Simulation summary

r2SCAN with HSE06 band edges predicts that a Zr_{Sc} center in O₁₂Sc₂Se₄Sr [P1̄] (Wyckoff 1e, fractional coordinates (0.5, 0.5, 0), defect formation energy minimized over allowed chemical potentials) (remark: further charges may be stable) has a defect formation energy at mid-gap of 0.98 eV. r2SCAN+rVV10 with HSE06 band edges predicts that a Zn_{Te} center in MgTe₃Zn₂ [Cc] (Wyckoff site 4a, (x, y, z) = (0.37, 0.24, 0.63), atomic chemical potentials minimizing the defect formation energy) has a defect formation energy at mid-gap of 2.75 eV.